Crystal & Space group & Case & Method & Remark & Result \\
\hline
Co3SiN4 & Pmn21 & - & r²SCAN & - & ρ_calc 5.30 g/cm^3; energy relative to competing phases 198 meV/atom; cohesive energy E_c 4.93 eV/atom; DOS(E_F) 0.24 per eV per atom \\
CuTa₂O₆ & P4₂/mnm, tetragonal & (210) surface & r2SCAN+U+rVV10 & may be polar & surface energy σ 1.46 J/m2 \\
HfTa16B4C15 & P-3m1 & - & r²SCAN & - & volume per atom 10.8 Å³/atom \\
Zr₄NbHgCdTlB₈ & P31m, trigonal & - & r²SCAN & - & net magnetization 0.00 μB per atom \\
L10 MnGa & P4/mmm, tetragonal & - & OFR2 & - & net magnetization 1.27 μB per atom \\
ScInSe₃ & Cmc2₁, orthorhombic & - & rev-vdW-DF2 & - & ρ_calc 5.15 g/cm^3; energy relative to competing phases 59 meV/atom \\
Sr5CuIr4O18 & P1 & - & r²SCAN & - & largest atomic magnetic moment 0.96 μ_B; μ_0M_s 0.00 T \\
Mn₄(OH)₉F₇·H₂O & P1, triclinic & - & r2SCAN+rVV10 & - & elastic shear modulus 31 GPa; E 77 GPa \\
Sr₁₆AuZr₇O₃₂ & P-1, triclinic & - & r2SCAN0 & the magnetic order is undecided & largest atomic magnetic moment 0.32 μ_B \\
Li₂Ca₆NiCu₃As₆ & P-62m, hexagonal & (10-12) surface, NM calculation & r2SCAN+rVV10 & - & surface energy σ 1.09 J/m2 \\
HfZnGa₂ & P4/mmm, tetragonal & - & r²SCAN & - & elastic shear modulus 72 GPa; E 178 GPa \\
Li₉In₂N₅ & P-1, triclinic & - & G₀W₀@r2SCAN (with r2SCAN's spin-orbit coupling added) & - & computed G0W0+SOC direct band gap 2.63 eV; smallest vertical gap minus band gap by single-shot GW including spin-orbit effects 0.00 eV \\
YPbSnGe & Cmcm & (061) surface & LDA & perhaps lowered by a distortion & surface energy σ 0.70 J/m2 \\
Ca₃Sn₂Te₄ & R-3m, rhombohedral & - & HSE06 & - & computed direct gap E_g^dir 0.26 eV; computed band-gap energy (incl. SOC) 0.00 eV \\
Ho3Pt2 & P4/mbm & (301) surface & r²SCAN & - & surface energy σ 1.27 J/m2 \\
W5Mo2Ge2 & I4/mmm & - & r²SCAN & - & volume per atom 15.5 Å³/atom \\